the gas-phase dissociative ionization e⁻ + SnMe3(iPr) → SnMe2(iPr)⁺ + CH3 + 2 e⁻ by ωB97M-V//ωB97X-D3(BJ) (remark: not checked against measurements) => thermochemical threshold energy at 0 K 9.19 eV
gas-phase ion-pair formation e⁻ + RuCp(CO)2 → Ru(CO)2⁺ + Cp⁻ + e⁻ by PBE0-D3(BJ)//ωB97X-D3(BJ) (remark: not checked against measurements) => thermochemical threshold energy at 0 K 9.78 eV
the gas-phase dissociative electron attachment e⁻ + CFCl2I → CCl2I⁻ + F by PBE0-D3(BJ)//ωB97X-D3(BJ) (remark: not checked against measurements) => thermochemical threshold energy at 0 K 2.23 eV
the gas-phase dissociative electron attachment e⁻ + Mn(OAc) → Mn + OAc⁻ by r2SCAN-D4//ωB97X-D3(BJ) (remark: not checked against measurements) => thermochemical threshold energy at 0 K 1.05 eV
gas-phase dissociative electron attachment e⁻ + HfCpCl → HfCp + Cl⁻ by PBE0-D3(BJ)//ωB97X-D3(BJ) (remark: not checked against measurements; a ground state's spin is unsure) => thermochemical threshold energy at 0 K 1.95 eV
Fe(OH)2 + O⁺ + 2e⁻ channel in the electron ionization of gas-phase FeO(OH)2 by ωB97M-V//ωB97X-D3(BJ) (remark: not checked against measurements; the double hybrid and the other functionals disagree) => thermochemical threshold energy at 0 K 16.27 eV
B(SiH3)2⁻ formation through loss of neutral SiH3 in DEA to gaseous B(SiH3)3 by CCSD(T)//ωB97X-D3(BJ) (remark: not checked against measurements) => thermochemical threshold energy at 0 K 1.86 eV
gas-phase dissociative ionization e⁻ + AlMe(NMe3) → Al(NMe3)⁺ + CH3 + 2 e⁻ by r2SCAN-D4//ωB97X-D3(BJ) (remark: not checked against measurements) => thermochemical threshold energy at 0 K 7.51 eV
gas-phase GeH3⁺ formation via e⁻ + GeH(GeH3) → GeH + GeH3⁺ + 2e⁻ by PBE0-D3(BJ)//ωB97X-D3(BJ) (remark: not checked against measurements) => thermochemical threshold energy at 0 K 10.35 eV
gas-phase dissociative electron attachment e⁻ + SiH(NMe2)3 → Si(NMe2)3⁻ + H by ωB97M-V//ωB97X-D3(BJ) (remark: not checked against measurements) => thermochemical threshold energy at 0 K 2.93 eV
the gas-phase dissociative electron attachment e⁻ + Htfac → CH3C(O)CHCCF3 + OH⁻, parent molecule: trifluoroacetylacetone (enol) by PBE0-D3(BJ)//ωB97X-D3(BJ) (remark: not checked against measurements) => thermochemical threshold energy at 0 K 3.55 eV
electron-induced fragmentation of a free Cu(OAc)2 molecule into Cu(OAc) + OAc⁺ + 2e⁻ with the ion in a rearranged structure by r2SCAN-D4//ωB97X-D3(BJ) (remark: not checked against measurements) => thermochemical threshold energy at 0 K 11.85 eV